First-principles data

## Nb2S2SeTe (space group P3m1, No. 156)
PBE+D3(BJ) results
ΔE_f: -0.90 eV atom⁻¹

## MgCuZn4O6 (space group P3m1), at 2 GPa
PBE results
V/N: 12.1 Å³/atom

## barium zirconium titanium oxide Ba2ZrTiO6 (space group Fm-3m, No. 225), under an applied pressure of 5 GPa
PET-OMAD-S+D3(BJ) (machine-learned potential) results
V/N: 12.9 Å³/atom

## Mn3SSe2 (space group C2/m)
MACE-MPA-0 (machine-learned potential) results
Hill shear modulus: 30.80 GPa
E_Hill: 78.28 GPa
ν_H: 0.271
longitudinal acoustic velocity (polycrystalline average): 4.369 km s⁻¹
transverse wave speed c_T in a polycrystalline solid: 2.450 km s⁻¹
Debye characteristic temperature from elastic data: 303.5 K